Simulation summary

Formula	Functional	Remark	Standard deviation over sites of the reaction energy per H of filling the vacancy from H2 gas (charge 0 when empty and +1 when filled, Fermi level at the conduction band minimum) [eV]	Standard deviation over sites of the reaction energy per H of filling the vacancy from H2 gas (charge +2 when empty and +1 when filled, Fermi level at the conduction band minimum) [eV]
an O vacancy holding one H in amorphous In-Hf-Zn oxide (In:Hf:Zn = 3:1:2)	r²SCAN	a learned potential made the glass; not checked against measurements	0.52	0.41
H_O (one H on an O site) in amorphous In-Sn-Zn oxide with In:Sn:Zn = 1:1:1	r²SCAN	a learned potential made the glass; not checked against measurements	0.37	0.45